{"compound": "CoCd", "space_group": "P6/mmm", "system": "uud state", "method": "BLYP", "remark": "doubtful", "net magnetization [μB per atom]": 0.21}